Simulation summary

DFT-r2SCAN predicts that ZrSnSi2SO7 [No. 8] has a calculated band gap E_g of 2.33 eV. HSEsol predicts that ZnSiN2 [P3m1] has a calculated band gap E_g of 2.06 eV. DFT-r2SCAN predicts that WZ AlAs has a calculated band gap E_g of 2.12 eV. Experiment gives AlAs (phase not stated) a band gap of 2.22 eV (77 K, indirect). PBE0@PBE predicts that a sheet of Sn2SSe [P21/m] (1 layer) has a calculated band gap E_g of 2.02 eV.